First-principles data

At the r²SCAN+rVV10 level, bis(ethylcyclopentadienyl)ruthenium adsorbed on a full inhibitor layer of bis(dimethylamino)dimethylsilane (bound by SiMe2(NMe2)2 → SiC4H12N* + C2H6N*; 1.3 per nm²), less one molecule per cell, on bare W(110) (1.48 nm² cell) shows a nearest-neighbor distance from the molecule's C to surface W of 2.19 angstrom, a nearest-neighbor distance from the molecule's Ru to surface W of 2.44 angstrom, a height of the precursor's Ru relative to the undisturbed layer's topmost non-H atom of -1.7 angstrom and a net QTAIM (Bader) charge of the adsorbed species of -2.25 e.